First-principles data

DD-PBE0 on HSE06 geometries run on HfO2 (Pca21), Al on Hf's site next to Ta on Hf's site, charge +1, spin 1/2, about C1 symmetry, nucleus: Ta with 7 O at 1.93 to 2.26 Å, part of the defect, 4.19 Å from the atom with the most spin (remark: transition-metal guests' couplings missed their lab check; the electron may be partly the host's own; the isotropic part lacks core polarization) finished: axial ¹⁸¹Ta hyperfine coupling b (A∥ = a + 2b) = 0.33 MHz